Calculated properties

Task: estimate the PET-OMat-S (machine-learned potential) result for SrAl₂P₂ in #166 (on the lattice of SrIn2P2).
Answer: lowest zone-center optical phonon frequency (negative if imaginary) 89.78 cm-1

Q: What does r²SCAN give for PbGeP₂ in #122?
A: The E_f is 0.1 eV atom⁻¹.

Task: estimate the AM05+SOC result for ZrNiCuAl in #216.
Answer: electronic DOS in a window of about ±0.2 eV centered on the Fermi energy 0.449 states/eV per atom

Task: estimate the PBEsol on HSE06 bands + spin-orbit coupling result for Al2PBi in I-42d (+1.5% uniaxial strain along [001]).
Answer: 300 K mobility of holes in the loading direction 253.8 cm2/V·s

Task: estimate the LDA result for CsMgH₂F in #123.
Answer: average electronic part of the relative permittivity 3.586, orientationally averaged refractive index in the long-wavelength limit 1.894 and double refraction (n_e − n_o) -0.099

Q: What does HISS give for Ni₆Ge₂Si in #189?
A: The electronic DOS in a window of about ±0.2 eV centered on the Fermi energy is 0.187 states/eV per atom.

Task: estimate the r²SCAN result for YAl in Pm-3m.
Answer: bulk modulus K 66 GPa

Task: estimate the r²SCAN result for Sc2PtO2 in I4/mmm (remark: doubtful).
Answer: electronic DOS in a window of about ±0.2 eV centered on the Fermi energy 0.035 states/eV per atom

Task: estimate the HSEsol result for V₂MoAl in #131.
Answer: volume per atom 14 Å³ per atom

Q: What does r2SCAN+D3(BJ)-ATM give for NaLi2PBr6 in R-3?
A: The volume per atom is 25 Å³ per atom.

Q: What does HSEsol give for SrCaPt₂Ga in #44 (-1% biaxial strain in the (010) plane)?
A: The volume per atom is 22 Å³ per atom.

Task: estimate the PBEsol result for Hg₂Zn₄S₃Se₃ in #156.
Answer: m_h* (harmonic average over directions) 0.183 m0, VRH shear modulus G 23.80 GPa, Hill-averaged Young's modulus 63.61 GPa, elastic stiffness constant C11 95.34 GPa and elastic stiffness constant C12 50.71 GPa